Crystal, Space group, Case, Functional, Result
Mg2SnGeN4, Pmn21, interstitial Zn, "the study of a defect (r2SCAN, against HSE06's band edges)", mid-gap defect formation energy in the most favourable chemical-potential limit 2.68 eV; energy to form the interstitial from its elemental reservoir at a mid-gap Fermi level 2.62 eV
In2Hf5N3, R-3m, -, r²SCAN, modulus of rigidity 107 GPa; Young's modulus E 266 GPa
BiK₃O₄, "P1̄, No. 2", -, G0W0 with spin-orbit coupling, calculated electronic band gap 3.76 eV
scheelite-type ZnSrF₄, -, -, r2SCAN+rVV10, net spin moment 0.00 μB per atom
MgAg₂GeTe₄, "I4̄2m, No. 121", -, r2SCAN+rVV10, volume 31.4 A^3/atom
In₈IrP₇F₄₈, "P1̄, No. 2", (112) facet, r²SCAN, surface energy 0.11 J/m^2
InPt, "P6/mmm, No. 191", -, r2SCAN+rVV10, volume 20.3 A^3/atom
AsS₂, "C2/m, No. 12", -, r²SCAN, density 3.34 g/cc; E_compound − E_competing phases 75 meV/atom; cohesive energy of the solid 2.97 eV/atom